Computed values

Formula, Space group, Functional, Remark, Energy of mixing from LiZrCu4 and LiZrAu4 in the F-43m structure [meV/atom]
LiZrCu₂Au₂, "Imm2, No. 44", r2SCAN, doubtful: the cell and its end members may not have kept one structure, -82.55